Computed values

Q: What does r²SCAN give for copper gold germanide (Cu5AuGe2) [I4/mmm]?
A: The Cu 3d projected DOS at the Fermi level (states/eV per Cu atom) is 0.11, the Au 5d projected DOS at the Fermi level (states/eV per Au atom) is 0.11, the Ge 4s projected DOS at the Fermi level (states/eV per Ge atom) is 0.095 and the Ge 4p projected DOS at the Fermi level (states/eV per Ge atom) is 0.51.

Q: What does r²SCAN give for intermetallic IrCuGa4 [I4_1/amd]?
A: The Ir 5d projected DOS at the Fermi level (states/eV per Ir atom) is 0.52, the Cu 3d projected DOS at the Fermi level (states/eV per Cu atom) is 0.076, the Ga 4s projected DOS at the Fermi level (states/eV per Ga atom) is 0.058 and the Ga 4p projected DOS at the Fermi level (states/eV per Ga atom) is 0.31.

Task: estimate the r²SCAN result for intermetallic La3Pd4Zn2 [C2/m].
Answer: La 5d projected DOS at the Fermi level (states/eV per La atom) 1.02, La 4f projected DOS at the Fermi level (states/eV per La atom) 0.093, Pd 4d projected DOS at the Fermi level (states/eV per Pd atom) 0.14 and Zn 3d projected DOS at the Fermi level (states/eV per Zn atom) 0.007

Q: What does r²SCAN give for intermetallic Ca3Pt2Ga3 [Cmcm]?
A: The Ca 3d projected DOS at the Fermi level (states/eV per Ca atom) is 0.37, the Pt 5d projected DOS at the Fermi level (states/eV per Pt atom) is 0.25, the Ga 4s projected DOS at the Fermi level (states/eV per Ga atom) is 0.050 and the Ga 4p projected DOS at the Fermi level (states/eV per Ga atom) is 0.76.

Q: What does r²SCAN give for intermetallic Sc3Pd12Bi [P4/mmm]?
A: The Sc 3d projected DOS at the Fermi level (states/eV per Sc atom) is 0.28, the Pd 4d projected DOS at the Fermi level (states/eV per Pd atom) is 0.28, the Bi 6s projected DOS at the Fermi level (states/eV per Bi atom) is 0.018 and the Bi 6p projected DOS at the Fermi level (states/eV per Bi atom) is 0.38.

Q: What does r²SCAN give for BaAg4 [Fmmm]?
A: The Ba 5d projected DOS at the Fermi level (states/eV per Ba atom) is 0.34 and the Ag 4d projected DOS at the Fermi level (states/eV per Ag atom) is 0.020.

Task: estimate the r²SCAN result for Sr2Pd3PtSi4 [P-4m2].
Answer: Sr 4d projected DOS at the Fermi level (states/eV per Sr atom) 0.42, Pd 4d projected DOS at the Fermi level (states/eV per Pd atom) 0.23, Pt 5d projected DOS at the Fermi level (states/eV per Pt atom) 0.42 and Si 3p projected DOS at the Fermi level (states/eV per Si atom) 0.46

Q: What does r²SCAN give for intermetallic CaPdAuGa2 [I-4m2]?
A: The Ca 3d projected DOS at the Fermi level (states/eV per Ca atom) is 0.34, the Pd 4d projected DOS at the Fermi level (states/eV per Pd atom) is 0.24, the Au 5d projected DOS at the Fermi level (states/eV per Au atom) is 0.11, the Ga 4s projected DOS at the Fermi level (states/eV per Ga atom) is 0.062 and the Ga 4p projected DOS at the Fermi level (states/eV per Ga atom) is 0.48.

Task: estimate the r²SCAN result for Sr2Ag2In3 [C2/m].
Answer: Sr 4d projected DOS at the Fermi level (states/eV per Sr atom) 0.47, Ag 4d projected DOS at the Fermi level (states/eV per Ag atom) 0.048, In 5s projected DOS at the Fermi level (states/eV per In atom) 0.063 and In 5p projected DOS at the Fermi level (states/eV per In atom) 0.43

Task: estimate the r²SCAN result for strontium nickel silicide (SrNi2Si3) [Cmcm].
Answer: Sr 4d projected DOS at the Fermi level (states/eV per Sr atom) 0.16, Ni 3d projected DOS at the Fermi level (states/eV per Ni atom) 0.19 and Si 3p projected DOS at the Fermi level (states/eV per Si atom) 0.16

Task: estimate the r²SCAN result for intermetallic Zr2Pd2Zn [P4/mbm].
Answer: Zr 4d projected DOS at the Fermi level (states/eV per Zr atom) 1.29, Pd 4d projected DOS at the Fermi level (states/eV per Pd atom) 0.15 and Zn 3d projected DOS at the Fermi level (states/eV per Zn atom) 0.013

Q: What does r²SCAN give for intermetallic V2NiRh3 [Cmmm]?
A: The V 3d projected DOS at the Fermi level (states/eV per V atom) is 0.98, the Ni 3d projected DOS at the Fermi level (states/eV per Ni atom) is 0.70 and the Rh 4d projected DOS at the Fermi level (states/eV per Rh atom) is 0.44.